Computed values

r2SCAN meta-GGA gives monoclinic Ti2Se (001) in C2/m, monoclinic (9.1 Å film) a work function of 3.4 eV. HSEsol gives monoclinic MgCu5 (100) in C2/m, monoclinic (11.6 Å film) a work function of 4.2 eV. DFT (PBEsol) gives the (010) surface of Mg8Au3Sn2 in Cmmm (13.7 Å film) a work function of 4.4 eV. r²SCAN+SOC predicts that tetragonal Zr2TiNbN4 (110) in P4mm, tetragonal (8.9 Å film) has a work function of 2.4 eV.